Calculated properties

clean Mo(110) surface, C6H6 adsorbed, A = 1.12 nm² per cell / r2SCAN+rVV10 / shortest distance from the molecule's C to the surface's Mo: 2.19 Å / elongation of the molecule's most stretched C-C bond on adsorption: 5 % / net Bader charge of the adsorbed molecule: -0.97 e
GaF3 in amorphous form, reaction Ga* + 3 F* + 2 Hacac(g) → Ga vacancy + GaF(acac)2(g) + 2 HF(g) at a top Ga atom (originally bonded to 5 F), surface area of 1.39 nm² per cell / ωB97M-V//r2SCAN+rVV10 (remark: r2SCAN+rVV10 missed its lab check on which materials etch; one site of one small amorphous model) / overall reaction energy per atom removed: 1.80 eV
single Mo adatom on hydroxylated α-Al2O3(0001), with 15.3 bridging OH per nm², no chemical reaction with the support / r2SCAN+rVV10 (remark: this method missed its lab check; rests on an intact structure that is metastable against reacting with the surface) / binding energy against the free atom (positive if bound): 0.55 eV
OH-terminated amorphous InGaZnO4 (6.9 OH nm⁻²), band of the bend of OH bonded to In and Zn (the higher in wavenumber of 2 such; one mode per cell), in-plane cell area of 1.2 nm² / DFT (PBEsol) (remark: not checked against measurements; one small patch, and a learned potential made the glass; rough, from few k-points) / infrared intensity (per cell, summed over both in-plane directions): 85 km/mol
clean Ru(0001) surface, MoO2Cl2 adsorbed on a full inhibitor layer of acetylacetone (enol) (bound by Hacac → C5H7O2* + ½ H2; 2.5 per nm²), A = 1.57 nm² per cell / r2SCAN+rVV10 / shortest distance from the molecule's O to an inhibitor's H: 2.08 Å / shortest distance from the molecule's Mo to an inhibitor's O: 2.26 Å / shortest distance from the molecule's O to the surface's Ru: 2.04 Å / height of the precursor's Mo above the undisturbed layer's top heavy atom: -2.1 Å / net Bader charge of the adsorbed molecule: -0.69 e
the gas-phase reaction cyclo[CH2CH2CH2CH2CH2CH2] → cyclo[CH2CH2CH2CH2CHCH] + H2 / CCSD(T)//ωB97M-V (remark: the same calculation in ωB97M-V missed its lab check on main-group barriers) / activation enthalpy at 298 K (one step): 494.8 kJ/mol
α-cristobalite SiO2(101) surface with 4.9 single silanol groups per nm², Cl atom (in Cl3HfMgO; bonded to Hf; accepting an H bond from O; one of 2 alike) of the adsorbed product of the step Mg-O-H* + HfCl4 → Mg-O-HfCl3* + HCl (earlier: MgCp2 binds at O-H and loses Cp as CpH, then H2O replaces the grafted group's Cp with OH, releasing CpH), surface coverage 0.61 nm⁻² / PBEsol ΔSCF on r2SCAN+rVV10 geometries (remark: its lab check passed, but had no case like this; the product may have lower forms) / core-level Cl 2p3/2 binding energy (from the vacuum level of the adsorbate-free surface, calibrated to one measured line): 205.12 eV
an antiparallel bilayer of PtS2 midway between AbC AcB and AbC BaC stacking, sites lettered from the bottom, anions in capitals, doped by two symmetric gates, carriers at 300 K, atoms held fixed / DFT (LDA) (remark: not checked against measurements) / electronic free energy relative to AbC AcB stacking with 3×10¹³ electrons per cm²: 28.57 meV per unit cell
freestanding GaN thin film with (11-20) orientation and 10 cation layers derived from the wurtzite structure (P63mc), biaxial strain ε = -2%, bare surfaces / one-shot HSE06 on r2SCAN+rVV10 orbitals and geometries (remark: this method missed its lab check; the k-mesh can miss a band edge) / ionisation energy (from the bulk band edge, mean of both faces): 6.52 eV
single Zn atom on freestanding graphene with a four-atom vacancy (one C atom and its three neighbours missing) / r2SCAN+rVV10 (remark: this method missed its lab check; a lower path may be missing) / energy relative to the free atom (at the transition state for passing through): 0.57 eV / energy relative to bulk Zn (at the transition state for passing through): 2.26 eV / energy relative to an adatom on the pristine sheet (at the transition state for passing through): 0.72 eV
O_i near the a-Al2O3/a-InGaZnO4 interface, 0.8 Å into the amorphous InGaZnO4 from interface 1, bonded to 1 O at charge +2, bonded to 1 Al + 1 Ga + 1 Zn at charge -2 / hybrid DFT (HSE06) (remark: one site in one model; a metastable level; the glass itself may hold the carrier; includes a wider rearrangement of the stack; the defect moves or rebonds away from this site; not converged with the cell's size; this method missed its lab check) / transition level above valence band of amorphous Al2O3 (-1/-2): 0.31 eV / transition level below conduction band of amorphous Al2O3 (-1/-2): 5.13 eV
the gas-phase dissociation SiMe3(NMe2) → SiMe3 + NMe2 / r2SCAN-D4//ωB97X-D3(BJ) (remark: not checked against measurements) / bond dissociation energy at 0 K: 3.70 eV
3C-SiC (F-43m) with Sn on 1.56% of the C sites (7.6×10²⁰ cm⁻³), periodic array of neutral dopants, at the undoped r2SCAN lattice, no spin-orbit coupling / TASK on r2SCAN geometries (remark: not checked against measurements) / shift on doping of the lowest level into which the valence band edge splits: -0.138 eV / spectral weight of the lowest level into which the valence band edge splits: 83 % / shift on doping of the second-lowest level into which the valence band edge splits: 1.108 eV / spectral weight of the second-lowest level into which the valence band edge splits: 14 %
a-Si3N4 surface bearing 4.3 NH2 groups and 4.3 NH groups per nm², reaction Si(nBu)(OH)3 → C4H11O3Si* + H* (by O-H scission, opening one of the surface's Si-N bonds; Si(nBu)(OH)3 = butyltrihydroxysilane), A = 1.16 nm² per cell / HSE06-D3(BJ)//r2SCAN+rVV10 (remark: not checked against measurements; its edge-sharing tetrahedra may be unusually reactive; one patch of a glass that a learned potential made; the slab has a lower form) / reaction energy (from the separated reactants to the adsorbed products, with the surface annealed): -2.11 eV
monoclinic hafnium oxide, S substituting for O (S(O)), O site type: 3 × Hf at mean 2.08 Å, spin polarization 1 μB at q = +3 and 0 μB at q = +2 / hybrid DFT (HSE06) (remark: it has rearranged away from the named sites; one charge is never the lowest (negative U); the host also self-traps holes; such barriers missed their lab check, and real ones can be far lower) / classical capture barrier from the configuration-coordinate curves (hole capture at charge +2): 0.03 eV / Marcus capture barrier (hole capture at charge +2): 0.04 eV
Cu in Fm-3m, W-H pair (W on Cu's site and interstitial H), 108-site supercell, 1.81 Å apart, sharing 3 host neighbours, H beside 3 Cu / DFT (r2SCAN) / change in the relaxation volume on pairing: 1.6 Å³ / largest displacement of a host atom: 0.17 Å / Bader charge of W: 0.64 e / shortest W-Cu distance: 2.55 Å / displacement of W off the lattice site: 0.03 Å / Bader charge of H: -0.34 e
α-AlF3(01-12) with one added AlF3 unit, reaction Al* + F* + Ga(NMe2)3(g) → Al(NMe2)* + GaF(NMe2)2(g) at the added Al atom (originally bonded to 5 F), 1.92 nm² cell / HSE06-D3(BJ)//r2SCAN+rVV10 (remark: not checked against measurements) / reaction energy of the ligand's uptake: -0.37 eV
amorphous In-Ga oxide (In:Ga = 1:1), interstitial H (charge 0; as H on metal; nearest metals In at 1.9 Å, Ga at 2.3 Å, In at 2.5 Å, Ga at 2.9 Å and In at 3.1 Å) / HSE06 on r2SCAN geometries (remark: not checked against measurements; a learned potential made the glass; the structure isn't a minimum in HSE06; this form is never the stable one in HSE06) / standard deviation of the whole ESR pattern from In, Ga and H hyperfine splittings: 47.3 mT / standard deviation of the whole ESR pattern from In, Ga and H hyperfine splittings (without the nucleus that adds most): 20.3 mT / participation ratio of the spin (as a share of a cell of about 180 atoms): 0.026
gaseous Ta(tBu)F4, name: (tert-butyl)tetrafluorotantalum / binary-encounter-Bethe (BEB) theory on Hartree-Fock orbitals with an ωB97M-V threshold (remark: not checked against measurements; Hartree-Fock's electronic state may differ from DFT's) / electron-impact ionization rate coefficient (Maxwellian electrons, kT = 2 eV): 1.4e-16 m³/s / electron-impact ionization rate coefficient (Maxwellian electrons, kT = 3 eV): 1.4e-15 m³/s / electron-impact ionization rate coefficient (Maxwellian electrons, kT = 5 eV): 1.2e-14 m³/s / electron-impact ionization rate coefficient (Maxwellian electrons, kT = 10 eV): 8.2e-14 m³/s
gaseous AgCl(vtms), vtms: vinyltrimethylsilane / PBE0-D3(BJ) / dipole moment: 7.30 D / HOMO energy: -7.15 eV / calculated HOMO-LUMO gap: 5.32 eV / zero-point energy: 409.2 kJ/mol / standard entropy at 298 K: 487 J/(mol K) / harmonic wavenumber of the strongest infrared band: 865 cm-1
activated complex through which BF3 and BCl3 exchange ligands in the gas phase to form BClF2 and BCl2F, singlet pathway, elementary step 1 of 2 / ωB97X-D3(BJ) / magnitude of the imaginary frequency: 167 cm-1 / total Hirshfeld charge on the first reactant's atoms: -0.03 e
gaseous Zr(MeCp)(OMe), name: methoxo(methylcyclopentadienyl)zirconium / PBE0-D3(BJ)//ωB97X-D3(BJ) (remark: not checked against measurements) / vertical ionization energy: 5.65 eV / adiabatic ionization energy: 5.59 eV / vertical electron affinity: 0.28 eV
dissociative attachment of a free electron to SnOBr (gas phase, products SnO⁻ and Br) / r2SCAN-D4//ωB97X-D3(BJ) (remark: not checked against measurements) / thermochemical threshold energy at 0 K: 0.83 eV
SiBr4 on TiN(111) with surface NH groups at full coverage in the next nitrogen lattice positions, undissociated, 1.08 molecules/nm² / vdW-DF2 (remark: not checked against measurements; an idealized termination) / adsorption energy (negative if bound): -0.57 eV
clean Rh(111) surface, Cl atom (bonded to Al, and to Rh of the surface; one of 2 alike) of intact adsorbed AlCl3, surface coverage 1.01 nm⁻² / r2SCAN on r2SCAN+rVV10 geometries (remark: at best metastable, as a reacted form is lower) / Bader charge of Cl (ground state): -0.66 e / Bader charge of Cl (with the core hole, counting its charge): -0.07 e / adsorbate's gain of Bader electrons with the core hole (which overstates the charge transfer): 0.53
gas-phase reaction Bi(SiH3)⁻ → Bi + SiH3⁻ / ωB97M-V//ωB97X-D3(BJ) (remark: not checked against measurements) / dissociation energy at 0 K: 2.24 eV
amorphous In-Ga-Zn oxide (In:Ga:Zn = 3:1:2), Zn atom (neighbours O at 1.91, 1.93, 1.98 and 1.99 Å; nearest metal In at 3.00 Å), defect-free, quenched sample 2 / DFT (r2SCAN) (remark: not checked against measurements; a learned potential made the glass) / initial-state Zn 1s binding-energy shift (relative to its element's mean in the defect-free film): -0.11 eV
AlH2Cl adsorbed on Al/Ni-terminated NiAl(110) / rev-vdW-DF2 (remark: this method missed its lab check on binding energies) / harmonic free energy of adsorption at 10 Pa (200 °C): -0.69 eV / harmonic free energy of adsorption at 10 Pa (300 °C): -0.44 eV / harmonic free energy of adsorption at 10 Pa (400 °C): -0.19 eV
gas-phase reaction Mo(O)HCl2 → MoOCl + HCl / PBE0-D3(BJ) (remark: not checked against measurements; the saddle lies below the separated products; the products need a change of spin) / activation enthalpy at 298 K (one step): 223.4 kJ/mol / activation entropy at 298 K and 1 bar (one step): 13 J/(mol K)
amorphous 4:1:1 indium-gallium-zinc oxide, O atom (neighbours In at 2.13 Å (which has 5 O), In at 2.22 Å (5 O), In at 2.29 Å (5 O), In at 2.32 Å (5 O); 2.49 Å from the defect) at an O vacancy (charge +1; the missing O was bonded to 2 In and 1 Ga; nearest metals In at 1.9 Å, In at 2.0 Å, Ga at 2.8 Å, In at 3.2 Å and In at 4.0 Å) / HSE06 on r2SCAN geometries (remark: not checked against measurements; a learned potential made the glass; it may ionize in a larger cell; this form is never the stable one in HSE06) / isotropic ¹⁷O hyperfine coupling: -69.7 MHz / principal ¹⁷O hyperfine value (smallest in size): -62.8 MHz / principal ¹⁷O hyperfine value (middle in size): -63.0 MHz / principal ¹⁷O hyperfine value (largest in size): -83.3 MHz
amorphous Hf2Si2O5N2 network, reaction Hf-N + HF → Hf-F + H-N of one molecule with one Hf-N bond, single typical site, bond length 2.22 Å, target Hf coordination: 3 O and 4 N, leaving N coordination: 4 Hf, angles to the bond at N: 94°, 112°, 113° / PBE0-D3(BJ) on r2SCAN+rVV10 geometries (remark: the same calculation in r2SCAN+rVV10 missed its lab check on reaction energies; a learned potential made the glass; other bonds change too; the search is unsure in glasses with a metal; the molecule splits at another bond first; the attacked bond doesn't fully break) / reaction energy (from the free gas and the empty glass, negative if favourable): -0.53 eV
reaction Al(N(CH3)2)(C2H5)2* → Al(N(CH3)2)(C2H5)* + C2H5* on Al-terminated Al3Ti(110) / r2SCAN+rVV10//rev-vdW-DF2 (remark: the same calculation in rev-vdW-DF2 missed its lab check; the saddle is mainly another motion than the bond's breaking) / activation barrier from the adsorbed reactant: 0.13 eV / energy of the transition state relative to the gas-phase reactant: -1.85 eV